Calculated properties

When a Ga atom (bonded to 4 O; 2.64 Å from the defect) at interstitial H (charge -1; as a hydroxyl; nearest metals Ga at 2.3 Å, Ga at 2.6 Å, In at 2.9 Å, Ga at 2.9 Å and Zn at 3.0 Å) in amorphous InGaZnO4 (cooled at 270 K/ps) is calculated with r²SCAN (remark: not checked against measurements; a learned potential made the glass; metals trap two of the electrons, and in HSE06 such forms are almost never as stable as charge +1; includes a lasting rearrangement of the glass; without the cell's charged background, about 0.2 eV higher per unit of positive charge; with the core hole its sign may differ), the initial-state Ga 1s core-level binding energy shift relative to the Ga average in the defect-free film is -0.02 eV and the initial-state chemical shift of the Ga 1s XPS binding energy from the same atom's defect-free value is -0.17 eV.